1. zinc nickel platinum oxide ZnNiPtO4 in #74: r2SCAN+U (remark: without LO-TO splitting) highest Γ-point phonon frequency 637 cm⁻¹
2. Li2In2SiS6 in #9: r2SCAN clamped-ion dielectric permittivity ε(∞) 4.68, vibrational part of the static dielectric constant 4.23, refractive index n 2.16, birefringence 0.152, electronic zero-frequency reflectivity R(0) 0.135, αel 32.3 Å³ per formula unit
3. Ag2Cr2AsS6 in #12: r2SCAN (remark: has imaginary modes) largest imaginary phonon frequency -13 cm⁻¹
4. Lu3SnC in Pm-3m: r2SCAN median phonon energy weighted by contribution to the resistivity at 77 K 11 meV
5. silver chromium zirconium sulfide AgCrZrS4 in #10: r2SCAN √⟨u²⟩ per Cartesian component for Ag at 0 K 0.055 Å, √⟨u²⟩ per Cartesian component for Cr at 0 K 0.044 Å, √⟨u²⟩ per Cartesian component for Zr at 0 K 0.042 Å, √⟨u²⟩ per Cartesian component for S at 0 K 0.050 Å
6. nickel copper antimonide NiCuSb2 in #164: r2SCAN √⟨u²⟩ per Cartesian component for Ni at 0 K 0.044 Å, √⟨u²⟩ per Cartesian component for Cu at 0 K 0.048 Å, √⟨u²⟩ per Cartesian component for Sb at 0 K 0.037 Å
7. lead sulfide PbS in #63, hole transport: HSE06+SOC maximum S²σ/τ at room temperature 14 ×10¹⁰ W/(m K² s), maximum S²σ/τ at 600 K 40 ×10¹⁰ W/(m K² s), maximum S²σ/τ at 900 K 78 ×10¹⁰ W/(m K² s)
8. alpha-Ti: r2SCAN bulk resistivity at room temperature 47.0 μΩ-cm [lab value: resistivity 42 μΩ cm (α hcp)]